Simulation summary

[r²SCAN+rVV10] non-crystalline Al₂O₃ with 7.2 surface OH groups per square nanometer, pentakis(dimethylamido)tantalum adsorbed, 1.11 nm² of surface per supercell (remark: crowded by its periodic images; includes a rearrangement of the surface; one patch of a glass that a learned potential made; the slab has a lower form): shortest distance from the molecule's Ta to the surface's O = 2.10 Å, shortest distance from the molecule's N to the surface's Al = 1.99 Å, elongation of the molecule's most stretched Ta-N bond on adsorption = 19 %, net Bader charge of the adsorbed molecule = -0.09 e